DFT results

crystal	case	method	remark	segregation energy from a substitutional site in bulk Cu (negative if bound) (most stable site) [eV]
Bi solute atom at the Σ3 (111) symmetric tilt grain boundary about [1-10] in fcc Cu	areal solute density 1/0.66 nm⁻²	DFT (PBEsol)	the same calculation in r2SCAN missed its lab check	0.02